Simulation summary

DFT-r2SCAN predicts that Tb$_{2}$CF$_{2}$ [P-3m1] has a density of 8.19 g/cm³ and an energy above competing phases of -93 meV/atom. DFT-r2SCAN gives Ti$_{4}$SnB$_{4}$S [P-6m2] a density of 5.41 g/cm³, an energy above competing phases of 19 meV/atom, a cohesive energy of 6.03 eV/atom and a states at Fermi level of 0.27 per eV per atom. DFT-r2SCAN gives double perovskite calcium magnesium tungstate a density of 5.52 g/cm³, an energy above competing phases of -22 meV/atom and a cohesive energy of 6.10 eV/atom. r2SCAN+U predicts that NiMnF$_{4}$ [P2/c] has a density of 4.41 g/cm³ and an energy above competing phases of 5 meV/atom. r2SCAN+U predicts that Mn$_{2}$TaO$_{6}$ [P4$_{2}$nm] has a density of 6.78 g/cm³. In experiments on VBr2 (P-3m1), the density is 4.58 g/cm³ (hexagonal) and the cohesive energy is 3.81 eV per atom (heats of formation). r2SCAN+rVV10 predicts that vanadium dibromide [P-3m1] has a density of 4.64 g/cm³, an energy above competing phases of -181 meV/atom and a cohesive energy of 3.91 eV/atom. Experiment gives HgSe (F-43m) a density of 8.25 g/cm³ (300 K). optB86b-vdW predicts that HgSe [Pnma] has a density of 8.53 g/cm³ and an energy above competing phases of 44 meV/atom. DFT-PBE predicts that EuIr$_{2}$As$_{2}$ [I4/mmm] has a density of 11.54 g/cm³, a cohesive energy of 5.13 eV/atom and a states at Fermi level of 0.48 per eV per atom.